crystal	symmetry	case	functional	calculated excess of the least direct gap over the band gap with spin-orbit coupling [eV]
rhombohedral thallium actinium telluride TlAcTe₂	R3̄m, rhombohedral	gap: HSE06, wavelength: 589, thickness: 500	HSE06 (with PBE's spin-orbit coupling added)	0.37
LiZr2N3	C2/m	gap: HSE06, wavelength: 589, thickness: 500	HSE06 (with PBE's spin-orbit coupling added)	0.27